Computed values

At the r²SCAN on r²SCAN+rVV10 geometries level, reacted SiH2(NHtBu)2 (split into C8H21N2Si (on Ru) and H (on Ru)) on clean Ru(0001) (coverage 0.63 × 10¹⁴ cm⁻²) (remark: other products may be lower) shows a work function Φ of the adsorbate/substrate system of 4.01 eV.